{"compound": "orthorhombic SnLuGe", "space_group": "Cmcm, no. 63", "method": "r²SCAN", "formation energy [eV per atom]": -0.6}
{"compound": "hexagonal MgCsAs", "space_group": "P6_3/mmc, no. 194", "method": "r²SCAN+rVV10", "density [g/cm³]": 3.76, "energy above competing phases [meV/atom]": 167, "cohesive energy [eV/atom]": 2.58}
{"compound": "cubic Zn3Mn2Mg3", "space_group": "Pn-3m, no. 224", "method": "r²SCAN", "density [g/cm³]": 4.82, "energy above competing phases [meV/atom]": 85, "cohesive energy [eV/atom]": 2.03, "states at Fermi level [per eV per atom]": 0.30}
{"compound": "tetragonal EuLi2GeS4", "space_group": "I-42m, no. 121", "method": "r²SCAN", "bulk modulus [GPa]": 45}